YH3O3 (P63/m): theory against experiment

### Lattice constant c
| source | value | notes |
|---|---|---|
| measured | 3.547 Å | hexagonal |
| measured | 3.53 Å | Y(OH)3 type |
| LDA | 3.454 Å | calculated |

### Density
| source | value | notes |
|---|---|---|
| measured | 3.81 g/cm³ | hexagonal |
| measured | 3.9 g/cm³ | - |
| LDA | 4.131 g/cm³ | calculated |
| PBE | 3.74 g/cm³ | calculated |